With LDA, we obtain for Vac_Pt^× in orthorhombic RhPtPdSn in Pmmm (32-atom cell) a density of states within about 0.4 eV of the Fermi level of 0.805 states/eV per atom.